First-principles data

[DFT-LDA] tetragonal (P42/nmc) HfO2 co-doped with 12.5 at.% Al and 6.25 at.% Mo (cation basis), 0 GPa, Hf26Al4Mo2O64 quasirandom supercell, single configuration (remark: the same calculation in r2SCAN+rVV10 missed its lab check; the tetragonal cell is distorted, and is tetragonal only on average): energy relative to the polar Pca21 phase = -37.7 meV per formula unit
[HSE06 on r2SCAN+rVV10 geometries] Sr,Nb:HfO2, orthorhombic Pbcn, 3.12% Sr + 6.25% Nb on cation sites, 0 GPa, Hf29Nb2SrO64 quasirandom supercell, single configuration (remark: not checked against measurements): energy relative to the polar Pca21 phase = -7.6 meV per formula unit
[r²SCAN] Ca,Nb:HfO2, orthorhombic Pbcn, 3.12% Ca + 6.25% Nb on cation sites, 0 GPa, Hf29Nb2CaO64 quasirandom supercell, single configuration (remark: not checked against measurements): energy relative to the polar Pca21 phase = 18.9 meV per formula unit
[GGA-PBEsol] lanthanum and molybdenum co-doped ZrO2, antipolar orthorhombic phase (Pbca), at 12.5% and 6.25% of cation sites, respectively, 0 GPa, Zr26La4Mo2O64 quasirandom supercell, single configuration (remark: not checked against measurements): energy relative to the polar Pca21 phase = 4.7 meV per formula unit
[GGA-PBEsol] P21/c monoclinic phase of ZrO2 with Tm dopants at 6.25% of cation sites and charge-neutralizing O vacancies at 1.56% of sites, 0 GPa, Zr30Tm2O63 quasirandom supercell, single configuration (remark: not checked against measurements): energy relative to the polar Pca21 phase = -44.9 meV per formula unit
[r²SCAN] tetragonal (P42/nmc) ZrO2 with Ge on 3.12% of the cation sites and Ce on 3.12% of the cation sites, stress-free, one quasi-random Zr30GeCeO64 cell (remark: the same calculation in r2SCAN+rVV10 missed its lab check): energy relative to the polar Pca21 phase = -5.2 meV per formula unit